Formula	System	Theory	Remark	Result
amorphous HfO2 with 6.7×10¹⁴ OH/cm²	reaction O-H* + MoCl5 → O-MoCl4* + HCl at a full inhibitor layer of 3-hexyne (bound by hexyne + H* → C6H11*; 2.5 per nm²), 1.19 nm² cell	optB88-vdW//r2SCAN+rVV10	not checked against measurements; an unconfirmed saddle; one patch of a glass that a learned potential made	transition-state level, with the zero of energy at the separated reactants -0.05 eV; ΔE_TS, inhibited minus uninhibited surface, each at its best site 1.84 eV
clean copper (111) surface	reaction HfCp(NMe2)3 → Hf(C5H5)(NMe2)2* + NMe2* (HfCp(NMe2)3 = (cyclopentadienyl)tris(dimethylamido)hafnium) at a full inhibitor layer of 1,3-dimethylimidazol-2-ylidene (bound by IMe → C5H7N2* + ½ H2; 3.4 per nm²), less one molecule per cell,, 1.48 nm² cell	rev-vdW-DF2//r2SCAN+rVV10	not checked against measurements; the inhibitors move aside, over an unknown barrier	transition-state level, with the zero of energy at the separated reactants 2.17 eV; activation barrier from the adsorbed state 2.94 eV; ΔE_TS, inhibited minus uninhibited surface, each at its best site 2.37 eV; reaction energy with the products still adsorbed, referenced to the separated reactants 1.63 eV
amorphous Si3N4 film surface with NH2 and NH site densities of 4.3 and 4.3 nm⁻², respectively	reaction [C2H3O2]* + Ru(dmpd)2 → dmpd* + [C2H3O2]Ru(dmpd) (Ru(dmpd)2 = bis(2,4-dimethylpentadienyl)ruthenium) at a full inhibitor layer of acetic acid (bound by AcOH + NH2* → C2H3O2* + NH3; 4.3 per nm²), less one molecule per cell,, 1.16 nm² cell	ωB97M-V//r2SCAN+rVV10	not checked against measurements; from a constrained structure, not a true saddle; its edge-sharing tetrahedra may be unusually reactive; one patch of a glass that a learned potential made; the slab has a lower form	transition-state level, with the zero of energy at the separated reactants 3.62 eV; activation barrier from the adsorbed state 4.68 eV
a-SiCN:H with 21 at.% H (modeled as Si46N32C26H28)	reaction Si-C + H2O → Si-OH + H-C of one molecule with one Si-C bond, at one 2.08 Å bond picked as typical, with the attacked Si bonded to 1 H, 1 N and 2 C, and the leaving C to 1 H and 3 Si at angles of 93°, 120° and 138° to the bond	r2SCAN+rVV10	barely checked against measurements; the glass is a bond-switching model; this glass's gap and easiest reactions may be those of defects; probably about 0.2 eV too low, to judge by coupled cluster on molecules	transition-state energy relative to the gas-phase molecule and pristine glass 1.39 eV; E_act with respect to the molecule's most favorable state next to the bond 1.22 eV